Calculated properties

[rev-vdW-DF2] a parallel bilayer of WS2 sliding from AbA BcB to AbA CaC stacking, at -1% biaxial strain, sites lettered from the bottom, anions in capitals (remark: not checked against measurements): maximum interlayer shear stress = 483 MPa
[RPBE + harmonic transition-state theory on rescaled r2SCAN geometries and vibrations] excess chlorine atom in a-Ta50C25N25, mean of per-cell values, not corrected for tunneling (remark: not checked against measurements; a site's energy may be too low, if the glass itself settled; a most stable site has a host atom moved to another place, and a lower one may have been missed; mostly host atoms move at a saddle, so the prefactor is poor; the glass itself settled at a site, which makes this unsure; for H in metallic glasses such barriers are mostly above the measured ones; a learned potential made the glass; may be off by several orders of magnitude): log₁₀(D/m² s⁻¹) at 25 °C = -79.4, log₁₀(D/m² s⁻¹) at 100 °C = -64.9, log₁₀(D/m² s⁻¹) at 400 °C = -39.1
[PBEsol (partly with r2SCAN force constants) + T-matrix and Boltzmann transport] bixbyite diindium trioxide, P(O) center, charge state +3, off-site P (interstitial–vacancy-like), free-carrier scattering neglected, defect concentration 1×10²⁰ cm⁻³ (remark: the same calculation in r2SCAN missed its lab check on dopants that give free carriers; the defect's scattering is probably a little low): phonon thermal conductivity at 300 K with defect-induced force-constant changes but no mass difference = 6.57 W m-1 K-1
[HSE06 on r2SCAN geometries] amorphous In-Zn oxide (In:Zn = 5:1), In atom (bonded to 5 O; 2.63 Å from the defect) at interstitial H (charge +1; as a hydroxyl; nearest metals Zn at 2.3 Å, In at 2.4 Å, In at 2.4 Å, In at 2.6 Å and In at 3.7 Å) (remark: such values missed their lab check, which had only other elements; a learned potential made the glass): nuclear quadrupole interaction constant C_Q(¹¹⁵In) = 180 MHz